[r2SCAN0] mercury(II) tungstate (space group Cmcm, No. 63) (remark: doubtful: it includes the strain energy of another functional's geometry): relative energy E_rel (reference: I41/a structure) = 25.75 meV atom⁻¹
[SevenNet-0+D3(BJ) (machine-learned potential)] LiLuF4 (space group I41/a), started as C2/c: relative energy E_rel (reference: I41/a structure) = 0.000 meV atom⁻¹
[DFT (PBEsol)] ZnCu₂O₄ (space group I4₁/amd, No. 141): relative energy E_rel (reference: I41/a structure) = -9.33 meV atom⁻¹
[MACE-MPA-0 (machine-learned potential)] rutile niobium(IV) oxide: relative energy E_rel (reference: I41/a structure) = 23.30 meV atom⁻¹